First-principles data

With GFN1-xTB (tight binding), we obtain for Al6P4SbAs in C222 a bulk modulus of 69 GPa.